First-principles data

Within PBEsol on r2SCAN geometries, W substituting for Mo in amorphous MoN (mean across local environments, one per site) (remark: not checked against measurements; a learned potential made the glass; sites were chosen for an easy hop of the host's atom) is found to have a vacancy binding energy, E$_{b}$, with a neighbouring Mo vacancy (positive if attractive) of 0.06 eV, a ΔE‡ for the hop into a neighboring Mo vacancy of 1.38 eV and an activation energy of the vacancy hop relative to that of Mo itself (difference in barriers minus vacancy binding) of 0.01 eV.